First-principles data

When a-Si₀.₇₈B₀.₂₂O₀.₄₂N₀.₉₈ is calculated with r2SCAN+rVV10 (remark: a learned potential made the glass), the average Born effective charge of B is 2.13 e, the average Born effective charge of N is -2.27 e, the average Born effective charge of O is -1.94 e and the average Born effective charge of Si is 3.30 e.
We ran r2SCAN+rVV10 on amorphous 88.3TiO₂–11.7Al₂O₃ (mol%) (remark: a learned potential made the glass) and found that its average Born effective charge of Al is 3.28 e, its average Born effective charge of O is -2.47 e and its average Born effective charge of Ti is 5.04 e.
When amorphous Si69Zr24B7 oxynitride with 30% N is calculated with r2SCAN+rVV10 (remark: a learned potential made the glass), the average Born effective charge of B is 2.17 e, the average Born effective charge of N is -2.33 e, the average Born effective charge of O is -1.95 e, the average Born effective charge of Si is 3.35 e and the average Born effective charge of Zr is 4.45 e.
We ran r2SCAN+rVV10 on amorphous 94.2HfO₂–5.8Y₂O₃ (mol%) (remark: a learned potential made the glass) and found that its average Born effective charge of Hf is 5.01 e, its average Born effective charge of O is -2.51 e and its average Born effective charge of Y is 3.96 e.
When amorphous Zr48Si26Hf17La9 oxide is calculated with r2SCAN+rVV10 (remark: a learned potential made the glass), the average Born effective charge of Hf is 4.77 e, the average Born effective charge of La is 4.31 e, the average Born effective charge of O is -2.31 e, the average Born effective charge of Si is 3.52 e and the average Born effective charge of Zr is 4.95 e.
When amorphous Sn53Zn30In17 oxide is calculated with r2SCAN+rVV10 (remark: a learned potential made the glass), the average Born effective charge of In is 3.31 e, the average Born effective charge of O is -2.08 e, the average Born effective charge of Sn is 4.03 e and the average Born effective charge of Zn is 2.19 e.
When amorphous 22.7Y₂O₃–40.5HfO₂–36.8ZrO₂ (mol%) is calculated with r2SCAN+rVV10 (remark: a learned potential made the glass), the average Born effective charge of Hf is 4.87 e, the average Born effective charge of O is -2.50 e, the average Born effective charge of Y is 3.87 e and the average Born effective charge of Zr is 5.00 e.
We ran r2SCAN+rVV10 on amorphous Si77Y23 oxynitride with 17% N (remark: a learned potential made the glass) and found that its average Born effective charge of N is -2.15 e, its average Born effective charge of O is -1.86 e, its average Born effective charge of Si is 3.23 e and its average Born effective charge of Y is 3.62 e.
We ran r2SCAN+rVV10 on amorphous 66.7HfO₂–33.3Sc₂O₃ (mol%) (remark: a learned potential made the glass) and found that its average Born effective charge of Hf is 4.94 e, its average Born effective charge of O is -2.50 e and its average Born effective charge of Sc is 3.78 e.
We ran r2SCAN+rVV10 on amorphous Hf65Zr19Y11Ti5 oxide (remark: a learned potential made the glass) and found that its average Born effective charge of Hf is 4.96 e, its average Born effective charge of O is -2.49 e, its average Born effective charge of Ti is 4.57 e, its average Born effective charge of Y is 3.97 e and its average Born effective charge of Zr is 5.06 e.
We ran r2SCAN+rVV10 on a-Si₄₅Te₅₅ (remark: a learned potential made the glass) and found that its average Born effective charge of Si is 1.19 e and its average Born effective charge of Te is -0.97 e.
When a-N₅₀Si₅₀ (ρ = 3.029 g/cm³) is calculated with r2SCAN+rVV10 (remark: a learned potential made the glass), the average Born effective charge of N is -2.78 e and the average Born effective charge of Si is 2.78 e.
When a-Si₀.₆₆Ca₀.₂₁Y₀.₁₃O₁.₀₇N₀.₄₃₇ is calculated with r2SCAN+rVV10 (remark: a learned potential made the glass), the average Born effective charge of Ca is 2.42 e, the average Born effective charge of N is -2.23 e, the average Born effective charge of O is -1.93 e, the average Born effective charge of Si is 3.13 e and the average Born effective charge of Y is 3.64 e.
When amorphous Ge18In16Se37S29 is calculated with r2SCAN+rVV10 (remark: a learned potential made the glass), the average Born effective charge of Ge is 2.60 e, the average Born effective charge of In is 2.96 e, the average Born effective charge of S is -1.73 e and the average Born effective charge of Se is -1.25 e.
We ran r2SCAN+rVV10 on amorphous 82.4HfO₂–17.6Ta₂O₅ (mol%) (remark: a learned potential made the glass) and found that its average Born effective charge of Hf is 5.12 e, its average Born effective charge of O is -2.48 e and its average Born effective charge of Ta is 5.95 e.
When amorphous 60Al₂O₃–40La₂O₃ (mol%) is calculated with r2SCAN+rVV10 (remark: a learned potential made the glass), the average Born effective charge of Al is 2.67 e, the average Born effective charge of La is 3.97 e and the average Born effective charge of O is -2.12 e.
We ran r2SCAN+rVV10 on amorphous 30.5Bi₂O₃–25.8Ta₂O₅–43.8HfO₂ (mol%) (remark: a learned potential made the glass) and found that its average Born effective charge of Bi is 4.31 e, its average Born effective charge of Hf is 5.17 e, its average Born effective charge of O is -2.57 e and its average Born effective charge of Ta is 5.89 e.
When amorphous 75.8TiO₂–24.2La₂O₃ (mol%) is calculated with r2SCAN+rVV10 (remark: a learned potential made the glass), the average Born effective charge of La is 4.41 e, the average Born effective charge of O is -2.54 e and the average Born effective charge of Ti is 4.70 e.
We ran r2SCAN+rVV10 on amorphous Nb51Ti49 oxide (remark: a learned potential made the glass) and found that its average Born effective charge of Nb is 6.56 e, its average Born effective charge of O is -2.66 e and its average Born effective charge of Ti is 5.38 e.
When amorphous 67SiO₂–13.6Al₂O₃–19.3BaO (mol%) is calculated with r2SCAN+rVV10 (remark: a learned potential made the glass), the average Born effective charge of Al is 2.68 e, the average Born effective charge of Ba is 2.61 e, the average Born effective charge of O is -1.71 e and the average Born effective charge of Si is 3.11 e.
We ran r2SCAN+rVV10 on amorphous 28.2Ta₂O₅–47.4SiO₂–24.4HfO₂ (mol%) (remark: a learned potential made the glass) and found that its average Born effective charge of Hf is 4.93 e, its average Born effective charge of O is -2.13 e, its average Born effective charge of Si is 3.68 e and its average Born effective charge of Ta is 5.61 e.
When a-Al₀.₅₃Y₀.₄₇O₀.₈₃N₀.₄₄₇ is calculated with r2SCAN+rVV10 (remark: a learned potential made the glass), the average Born effective charge of Al is 2.54 e, the average Born effective charge of N is -2.60 e, the average Born effective charge of O is -2.28 e and the average Born effective charge of Y is 3.62 e.
When amorphous 47.9CaO–19.8Al₂O₃–32.3SiO₂ (mol%) is calculated with r2SCAN+rVV10 (remark: a learned potential made the glass), the average Born effective charge of Al is 2.59 e, the average Born effective charge of Ca is 2.35 e, the average Born effective charge of O is -1.82 e and the average Born effective charge of Si is 2.99 e.
We ran r2SCAN+rVV10 on a-Ge₂₂.₂₂Sb₂₂.₂₂Se₄₄.₄₄Te₁₁.₁₁ (remark: a learned potential made the glass) and found that its average Born effective charge of Ge is 2.18 e, its average Born effective charge of Sb is 2.48 e, its average Born effective charge of Se is -1.91 e and its average Born effective charge of Te is -1.64 e.